According to DD-PBE0 on HSE06 geometries, a Re_Si center in α-quartz silicon dioxide in P3221, #154 (charge -1, spin 2, about C2 symmetry, nucleus: O with 1 Si at 1.57 Å and 1 Re at 1.95 Å, 1.95 Å from the atom with the most spin, mean of 2 alike) (remark: the ground state is unsure) has an isotropic ¹⁷O hyperfine coupling a of -4.56 MHz, an axial ¹⁷O hyperfine coupling b (A∥ = a + 2b) of 2.28 MHz, a quadrupole coupling eQVzz/h of ¹⁷O of -4.06 MHz and a net spin on the atom (in its Voronoi cell) of 0.164 electrons.
According to CCSD(T)//ωB97X-D3(BJ), the gas-phase oxygen transfer PtCl2(CO) + N2O → PtOCl2(CO) + N2 (remark: the same calculation in ωB97M-V missed its lab check on activation energies; strong spin-orbit coupling is left out; its basis overbinds saddles with such heavy atoms, so the barrier is probably too low) has an activation enthalpy at 298 K (from separated reactants, singlet path) of 86.7 kJ/mol.
According to PBEsol + Boltzmann transport with a constant relaxation time, MoSi2-type ZnTi2 in I4/mmm, #139 (r2SCAN structure) (remark: the same calculation in r2SCAN missed its lab check on Hall coefficients for a constant mean free path) has an ordinary weak-field Hall coefficient at 295 K (negative if electron-like) (field along a) of -0.772 ×10⁻¹⁰ m³/C, an ordinary weak-field Hall coefficient at 295 K (negative if electron-like) (field along c) of -1.15 ×10⁻¹⁰ m³/C and an ordinary weak-field Hall coefficient at 295 K (negative if electron-like) (averaged over directions) of -0.896 ×10⁻¹⁰ m³/C.
According to ωB97M-V//ωB97X-D3(BJ), Cl atom loss from gas-phase NiCl(NH2)⁻ to give Ni(NH2)⁻ (remark: not checked against measurements; a ground state's spin is unsure) has a dissociation energy at 0 K of 5.53 eV.